DFT results

* low-density amorphous InGaZnO4 (5.53 g/cm³), Ga atom (bonded to 5 O; 3.92 Å from the defect) at an O vacancy holding two H (charge +2; as one H on metal and a hydroxyl; the missing O was bonded to 3 In and 1 Ga; nearest metals Ga at 1.9 Å, In at 2.3 Å, In at 2.4 Å, In at 2.6 Å and In at 3.5 Å): r2SCAN meta-GGA (remark: such values missed their lab check; a learned potential made the glass; includes a lasting rearrangement of the glass) NQCC C_Q for Ga-71 14.8 MHz, η_Q 0.15